[BLYP] HfSiC2 (space group Pmc21): electron effective mass m* = 0.98 m0
[r2SCAN+rVV10] PbP₂Te₄ (space group R3̄m) (remark: doubtful): electron effective mass m* = 0.11 m0
[HSE] CdGe2SeTe2 (space group P3m1): electron effective mass m* = 0.15 m0
[GGA-PBEsol] magnesium cadmium zinc sulfide MgCd₂Zn₃S₆ (space group Pmm2): electron effective mass m* = 0.17 m0